Simulation summary

r²SCAN+rVV10 predicts that the reaction SiH3CH3(g) → SiH2CH3* + H* (dissociative adsorption; SiH2CH3 goes to the C atom and H to the Si atom) at an atom of a step's edge and a top atom bonded to it (bare Si and bare C) on otherwise H-covered 4H-SiC(000-1) with bilayer steps (2.62 nm² cell) has a d(Si–C) at the TS (bond formed) of 2.69 Å, a d(H–Si) at the TS (bond formed) of 1.70 Å, a TS bond length of the Si–H bond that is cleaved of 1.63 Å and a lower bound on the imaginary frequency of the transition state of 130 cm⁻¹.